Simulation summary

Within DFT-PBEsol, zinc-blende ZnS is found to have a static dielectric constant of 9.0. In experiments on ZnS (F-43m), the static permittivity is 8.3 (β).
Within DFT-PBEsol, ScCu2 [I4/mmm] is found to have a volume of 14.6 Å³ per atom.
Within MACE-MPA-0 (machine-learned potential), TaNb2C3 [Immm] is found to have a bulk modulus of 351 GPa.
La2ScGaO6 [P4/mmm] was studied in DFT-PBE (remark: doubtful), where its hole mass (harmonic mean over directions) equals 0.797 m_e.
Within DFT-PBE, calcium carbonate [Pnma] is found to have a mean electron effective mass of 1.39 electron masses.
W2MoO9 [Cmmm] (ε_biax = -2.25% in the (001) plane, all other strains zero) was studied in HSE06@PBE, where its calculated band gap equals 1.88 eV.
YGa2AlN4 [Pm] was studied in DFT (LDA), where its hole mass (harmonic mean over directions) equals 2.153 m_e.
InGa3O6 [R-3] (ordered, space group R-3, 50% unlike pairs) was studied in DFT-PBE (remark: doubtful: it includes the strain energy of another functional's geometry), where its energy relative to the R3 order equals 7.879 meV/atom.
Within DFT-PBE, Fe5Ge2Si [Pbam] is found to have a volume of 11.6 Å³ per atom.
protactinium mononitride [P6_3/mmc] was studied in revTPSS, where its density of states within about 0.2 eV of the Fermi level equals 0.944 states/eV per atom and its energy relative to the rocksalt structure equals 523.4 meV/atom.
Within DFT-PBE, Ge4SSeTe2 [C2/m] is found to have a formation energy of -0.15 eV per atom.
HfWN2 [Ama2] was studied in DFT-PBE, where its volume equals 11.0 Å³ per atom.
Within r2SCAN+rVV10, NbPBr [P-6m2] (remark: doubtful) is found to have a density of states within about 0.2 eV of the Fermi level of 0.391 states/eV per atom.
Within HSE06@PBE, RbCdGeAs2 [P-1] (under uniaxial strain of -1.2% in the [100] direction) is found to have a calculated smallest direct gap of 1.322 eV.
NiAl7 [C2/m] was studied in MACE-MPA-0 (machine-learned potential), where its shear modulus (Hill average) equals 27.07 GPa, its Young's modulus (Hill average) equals 74.05 GPa, its Poisson's ratio (Hill average) equals 0.368, its longitudinal speed of sound in a polycrystal equals 6.211 km/s, its transverse speed of sound in a polycrystal equals 2.838 km/s and its elastic Debye temperature equals 383.7 K.
AgCoPdSn [Pm] was studied in vdW-DF-cx, where its formation energy equals 0.01 eV per atom.